DFT results

Calculations on Sr3CaZn2W2O12 [P1] with vdW-DF-C09 yield a Sr2ZnWO6–Ca2ZnWO6 mixing energy (P21/c endmembers as reference) of 9.100 meV atom⁻¹.